formula  space group  case  method  remark  result
Cd3 Pb1 Se1 Te3  R3m  -  vdW-DF2  -  m_h* (harmonic average over directions) 0.589 m_0
Pd2AgSb  Fm-3m  -  DFT (r2SCAN)  -  ΔH_f -0.29 eV/atom
Cd5HgS4Te2  P3m1  -  DFT-PBEsol  -  ΔH_f -0.44 eV/atom
Ag1 At4 In1  I-4  -  DFT-PBEsol  -  compression modulus 9 GPa
HfMoS3Te  P3m1  on the lattice of TiMoS3Te  r²SCAN+rVV10  -  ⟨d_NN⟩ 2.509 angstrom; average distance from the Hf site to its 6 nearest neighbors 2.508 angstrom
Al4 B1 N5  R3m  -  DFT (r2SCAN)  -  average electron effective mass 0.39 m_0
ZnSiF6  Fm-3m  -  DFT (r2SCAN)  without LO-TO splitting  highest optical phonon frequency at Γ 743 1/cm
Mg4 S1 Se3  Pm-3m  -1% uniaxial strain along [001]  DFT (r2SCAN)  -  elastic strain energy 0.747 meV/atom; σ_uniaxial (tensile > 0) -1.202 GPa
Ge1 Pb1  Cm  at 3 GPa  DFT-PBEsol  -  density of states within about 0.2 eV of the Fermi energy 0.205 states/eV per atom
BaWSe4  I41/amd  +1% biaxial strain in the (001) plane  DD-RSH-CAM  -  calculated lowest direct band-gap energy E_dir 2.332 eV
Al1 B1 Ta1  Cmcm  -  hybrid DFT (HSE06)  -  density of states within about 0.2 eV of the Fermi energy 0.256 states/eV per atom
Co1 Fe1 Ge2 Sc1  I-4m2  -2.25% biaxial strain in the (001) plane, other dimensions held  MACE-MPA-0 (machine-learned potential)  -  elastic strain energy 12.55 meV/atom; mean in-plane stress σ_∥ (positive = tensile) -6.501 GPa
wurtzite MgTe  P63mc  +0.75% biaxial strain in the (0001) plane  DFT-PBEsol  -  elastic strain energy 0.666 meV/atom; mean in-plane stress σ_∥ (positive = tensile) 0.436 GPa
In5 Pd2 Sr1  Immm  -  hybrid DFT (HSE06)  -  calculated E_gap 0.00 eV
Ba1 Ca1 Cl2 Si1 Sr1  Imm2  -  DFT (LDA)  doubtful: the gap is so narrow that the bands may be crossed or inverted  calculated E_gap 0.11 eV
NaOsF6  R-3m  -  DFT (LDA)  -  total magnetic moment per atom 0.38 μB per atom